Zr4Te3 [C2/m] by r2SCAN+rVV10 → net moment 0.00 μB per atom
PdHf₂S₆ [P3̄m1] by r2SCAN+rVV10 → net moment 0.00 μB per atom
Nb Σ3(111) with Ni by VASP (PBEsol) → segregation energy -1.22 eV per solute, embrittling potency -0.728 eV per solute, segregation energy of the least bound solute -1.22 eV, boundary expansion 0.425 Å
HfMoGe [Pnma], (101) face by r²SCAN → surface energy 2.24 J/m²